DFT results

crystal & symmetry & theory & remark & formation energy referenced to the Im-3m phases of Co5Al3 and Co5In3 [meV atom⁻¹] \\
\hline
Al2Co5In & I4/mmm & DFT (r2SCAN) & doubtful: the cell and its end members may not have kept one structure & 60.03 \\